First-principles data

Calculations on Hf$_2$Nb$_3$N$_5$ (P$\bar{6}$m2) with DFT-PBEsol (remark: doubtful: it includes the strain energy of another functional's geometry) yield an enthalpy of formation of -1.40 eV/atom.

With DFT-PBEsol, we obtain for Cd$_3$PAs (Cmme) an enthalpy of formation of 0.14 eV/atom.

Calculations on YScAl$_2$O$_6$ (I$\bar{4}$2m) with DFT (r2SCAN) yield an enthalpy of formation of -3.50 eV/atom.

With PET-OMat-S (machine-learned potential), we obtain for ZrTi$_2$ (I4/mmm) an enthalpy of formation of 0.08 eV/atom.

With revPBE+D3(BJ), we obtain for Ag3Cl2Br (P-6m2) an enthalpy of formation of -0.43 eV/atom.

Calculations on AlSc2N3 (Immm) with DFT-PBE yield an enthalpy of formation of -1.58 eV/atom.

Calculations on Hf$_4$CN$_3$ (Cmmm) with PET-MAD-S 1.6 (machine-learned potential) yield an enthalpy of formation of -1.77 eV/atom.

With DFT-PBEsol, we obtain for AuIn (Pm$\bar{3}$m) (remark: doubtful: it includes the strain energy of another functional's geometry) an enthalpy of formation of -0.08 eV/atom. Measurements on AuIn (phase not stated) find a formation enthalpy of -10.8 kcal/mol (298.15 K).

Calculations on Al$_5$P$_4$As (I$\bar{4}$) with DFT-PBEsol yield an enthalpy of formation of -0.54 eV/atom.

Calculations on RuRhAl$_2$ (P4/mmm) with vdW-DF-cx yield an enthalpy of formation of -0.87 eV/atom.

With DFT-PBE, we obtain for LaMnAs (Amm2) an enthalpy of formation of -0.66 eV/atom.

With LAK, we obtain for RuIr$_2$TaO$_8$ (Cmm2) (remark: doubtful: it includes the strain energy of another functional's geometry) an enthalpy of formation of -1.71 eV/atom.

Calculations on TaNb2CN2 (Immm) with DFT-PBE yield an enthalpy of formation of -0.88 eV/atom.

With DFT-PBE, we obtain for Ti$_3$C$_2$Al (P6$_3$/mmc) an enthalpy of formation of -0.81 eV/atom.

Calculations on Hf$_2$SnO$_6$ (P$\bar{3}$m1) with DFT-PBEsol yield an enthalpy of formation of -2.92 eV/atom.

With PET-OMat-S (machine-learned potential), we obtain for Sc$_2$Nb$_2$AuAg (P$\bar{1}$) (P$\bar{1}$ ordering) an enthalpy of formation of -0.13 eV/atom.

Calculations on ReNiP (F$\bar{4}$3m) with MACE-MPA-0 (machine-learned potential) yield an enthalpy of formation of 0.58 eV/atom.

With DFT (LDA), we obtain for Tl$_2$SiF$_6$ (Fm$\bar{3}$m) an enthalpy of formation of -2.77 eV/atom.

Calculations on ScInN$_2$ (R3m) with PET-OMat-S+D3(BJ) (machine-learned potential) yield an enthalpy of formation of -0.89 eV/atom.

With DFT-PBEsol, we obtain for AlGa3Sb3As (Cm) an enthalpy of formation of -0.16 eV/atom.

Calculations on NaLaRu2O6 (Imm2) with MACE-MPA-0 (machine-learned potential) yield an enthalpy of formation of -1.84 eV/atom.

With DFT-PBEsol, we obtain for Sr2SnTiO6 (P4/mmm) an enthalpy of formation of -2.77 eV/atom.

With revPBE, we obtain for Nb4C3Ge (P63/mmc) (remark: doubtful: it includes the strain energy of another functional's geometry) an enthalpy of formation of -0.59 eV/atom.

With DFT (r2SCAN), we obtain for Cd4MgSe5 (I-4m2) an enthalpy of formation of -0.89 eV/atom.

Calculations on TaNiGa$_2$ (I4/mmm) with SevenNet-l3i5 (machine-learned potential) yield an enthalpy of formation of -0.07 eV/atom.

With DFT (LDA), we obtain for PbCdSeTe (R3m) an enthalpy of formation of -0.38 eV/atom.

Calculations on HfVMn (Imma) with DFT-PBE yield an enthalpy of formation of -0.25 eV/atom.

Calculations on In$_5$P$_2$As$_3$ (Imm2) with DFT-PBE yield an enthalpy of formation of -0.24 eV/atom.

With PET-OMAD-S (machine-learned potential), we obtain for InGa$_2$PAs$_2$ (P3m1) an enthalpy of formation of -0.25 eV/atom.

With MS2, we obtain for AgLi$_2$N (P4/mmm) (remark: doubtful: it includes the strain energy of another functional's geometry) an enthalpy of formation of -0.10 eV/atom.

With DFT-PBE, we obtain for L10 NiPd an enthalpy of formation of 0.03 eV/atom.

Calculations on CuNi2O3 (P-3m1) with WC (remark: doubtful: it includes the strain energy of another functional's geometry) yield an enthalpy of formation of -0.53 eV/atom.